Calculated properties

Compound	Symmetry	Case	Method	Remark	Isotropic part of the ²⁹Si hyperfine tensor [MHz]	Anisotropic part b of the silicon-29 hyperfine interaction (where A∥ = a + 2b) [MHz]
Si	-	Ga on a lattice site complexed with the Mn interstitial, charge +1, spin 5/2, about C3v symmetry, nucleus: Si with 4 Si at 2.35 to 2.36 Å, 4.62 Å from the atom with the most spin, mean of 3 alike	r2SCAN on HSE06 geometries	the isotropic part lacks core polarization	-1.96	-0.27
4H-SiC	P63mc	Os on Si's site, 4H polytype, charge +1, spin 1/2, on the quasi-cubic site of Si, about Cs symmetry, nucleus: Si with 4 C at 1.87 to 1.90 Å, 3.14 Å from the atom with the most spin, mean of 2 alike	hybrid DFT (HSE06)	the isotropic part lacks core polarization	-25.0	-3.40